{"compound": "Ag3Cu2NiIn2", "space_group": "R3m, #160", "method": "DFT (r2SCAN)", "cell parameter a [Å]": 4.472, "unit-cell parameter c [Å]": 22.15, "ρ [g/cc]": 9.598, "average nearest-neighbor distance ⟨d_NN⟩ [Å]": 2.629, "d_min(Ag–first shell) [Å]": 2.684, "longest Ag–neighbour distance in the first coordination sphere [Å]": 3.253}
{"compound": "Fe13Ge3", "space_group": "Pm-3m", "system": "+3% uniaxial strain along [111]", "method": "HSE12s", "net magnetic moment μ [Bohr magnetons per atom]": 2.37}
{"compound": "V3Ni", "space_group": "Pm-3n", "system": "-3% uniaxial strain along [111]", "method": "MEAM (force field)", "volume [A^3/atom]": 13.1}
{"compound": "Ir2NiCu5", "space_group": "C2/m, #12", "method": "DFT (PBEsol)", "volume [A^3/atom]": 12.2}
{"compound": "MnCoNi14", "space_group": "Amm2, #38", "method": "MEAM (force field)", "volume [A^3/atom]": 11.0}
{"compound": "La3B2C2N2", "space_group": "C2/m, #12", "system": "+1% equibiaxial strain in (100)", "method": "DFT (PBEsol)", "density of states N(E) averaged over approximately E_F ± 0.2 eV [states/eV per atom]": 0.228, "E(ε) − E(0) [meV/atom]": 1.641, "mean in-plane stress (negative in compression) [GPa]": 1.794}
{"compound": "Pt3CuSi6", "space_group": "R-3m, #166", "method": "DFT (r2SCAN)", "ρ [g/cc]": 8.615, "average nearest-neighbor distance ⟨d_NN⟩ [Å]": 2.463, "cell parameter a [Å]": 3.940, "unit-cell parameter c [Å]": 35.15, "average Cu-site bond length (8 nearest neighbors) [Å]": 2.590}
{"compound": "La2Ni3MnGe4", "space_group": "P-4m2, #115", "method": "hybrid DFT (HSE06)", "E_form [eV per atom]": -0.71}